the reaction CH3CH2NHCH3* → CH3CHNHCH3* + H* on Ir(111) by RPBE//rev-vdW-DF2 (remark: not checked against measurements) → reaction energy (each species adsorbed separately) -0.20 eV
isolated neutral Sn–Hf atom pair, minimum-energy electronic state among those found by scalar-relativistic r2SCAN → highest occupied orbital energy (0.9 Å apart) -4.32 eV, highest occupied orbital energy (1 Å apart) -4.56 eV, highest occupied orbital energy (1.1 Å apart) -4.43 eV, highest occupied orbital energy (1.2 Å apart) -4.35 eV, highest occupied orbital energy (1.3 Å apart) -4.88 eV, highest occupied orbital energy (1.4 Å apart) -4.82 eV
gaseous GeH(SiH3), name: hydrido(silyl)germanium by PBE0-D3(BJ)//ωB97X-D3(BJ) → vertical ionization energy 8.70 eV
NiCp2 adsorbed on Ni-terminated δ-Ni2Si(100) (axes b < a < c) by RPBE//rev-vdW-DF2 (remark: the same calculation in rev-vdW-DF2 missed its lab check) → adsorption energy (negative if bound) -0.43 eV, formation energy (against Ni(s), CH4(g) and H2(g)) 13.52 eV
SiH<sub>4</sub>/hydroxylated α-Al<sub>2</sub>O<sub>3</sub>(0001), bridging OH density 15.3 nm⁻², molecularly adsorbed at 0.73 per nm² by r2SCAN+rVV10 → shortest nonbonded distance from adsorbate Si to surface O 2.96 Å, largest change in Si-H bond length on adsorption 0.006 Å
Si<sub>0.5</sub>Ge<sub>0.5</sub>(100)-2×1 with one Cl saturating the dangling bond of each dimer atom, etch step (*Ge)(*Si)(*SiCl)GeCl + HCl(g) → (*Ge)(*SiCl)GeCl2 + *SiH (HCl breaking the Ge-Si back bond), at the Ge that starts bonded to Cl at 2.16, Si at 2.41, Si at 2.47 and Ge at 2.44 Å, whose 2.41 Å bond breaks, 1.22 nm² cell by HSE06-D3(BJ)//r2SCAN+rVV10 (remark: not checked against measurements; one random arrangement of the alloy) → adsorption energy before reaction (negative if bound) -0.17 eV, reaction energy (from the separated reactants to the product, at the best site found) 0.36 eV
clean TiN(100) surface, reaction MoCl5 → MoCl4* + Cl* at a full inhibitor layer of benzotriazole (bound by benzotriazole → C6H4N3* + ½ H2; 5.0 per nm²), 1.78 nm² supercell by r2SCAN+rVV10 (remark: not checked against measurements; from a constrained structure, not a true saddle; its electronic state is in doubt; the adsorbed precursor is ionized, so this holds only at about one per cell) → activation barrier (from the adsorbed state) 4.54 eV
amorphous SiO2 with 4.1 OH per nm², reaction WF6 → WF5* + F* at a full inhibitor layer of bis(dimethylamino)dimethylsilane (bound by SiMe2(NMe2)2 + H* → SiC4H12N* + C2H7N; 2.1 per nm²), less one molecule per cell,, 1.45 nm² cell by r2SCAN+rVV10 (remark: not checked against measurements; a product has no bond to the surface, and might desorb; one patch of a glass that a learned potential made; the reference layer relaxed to a lower form; the slab has a lower form) → reaction energy (from the separated reactants to the adsorbed products) -0.84 eV
beta-Si<sub>3</sub>N<sub>4</sub>, interstitial C atom (C<sub>i</sub>), charge -2, on the N site with 3 Si at 1.73 to 1.74 Å, atom: C with 1 N at 1.50 Å and 3 Si at 1.80 to 1.83 Å, part of the defect by r2SCAN ΔSCF (remark: such values missed their lab check) → core-level C 1s binding-energy shift (relative to C on Si's site at charge 0) -7.16 eV, initial-state part of the C 1s shift (relative to C on Si's site at charge 0) -7.06 eV, final-state (screening) part of the C 1s shift (relative to C on Si's site at charge 0) -0.10 eV
an isolated pair of neutral B and Ni atoms, lowest electronic state found, head-on collision, by centre-of-mass energy by scalar-relativistic PBE0 (remark: not checked against measurements) → distance of closest approach (at 1 eV) 1.244 Å, distance of closest approach (at 3 eV) 1.180 Å, distance of closest approach (at 10 eV) 1.044 Å, distance of closest approach (at 30 eV) 0.873 Å, distance of closest approach (at 100 eV) 0.677 Å, distance of closest approach (at 300 eV) 0.501 Å
H-precovered 4H-SiC(0001) surface with bilayer steps, bare only where the reaction needs open sites, reaction SiH2Cl2(g) → SiH2Cl* + Cl* (dissociative adsorption) at two neighbouring atoms of a step's edge (bare C and bare C), 2.62 nm² surface cell by r2SCAN+rVV10 (remark: not checked against measurements) → adsorption energy before reaction (negative if bound) -0.33 eV, reaction energy (from the separated reactants to the product) -1.55 eV
polar orthorhombic (Pca21) ZrO2 with Y on 6.25% of the cation sites and compensating vacancies on 1.56% of the O sites, stress-free, one quasi-random Zr30Y2O63 cell, single domain, axis 1 the long one and 3 along the polarization as counted from fluorite by r2SCAN+rVV10 → clamped-ion piezoelectric constant e33 0.61 C/m², internal-strain part of the piezoelectric constant e33 -2.12 C/m², clamped-ion elastic constant C33 416 GPa